Simulation summary

When LuScAs2O8 [I-4] is calculated with MS2 (remark: doubtful: it includes the strain energy of another functional's geometry), the E_mix (ref. LuAsO4 and ScAsO4, both I41/a) is 6.230 meV atom⁻¹.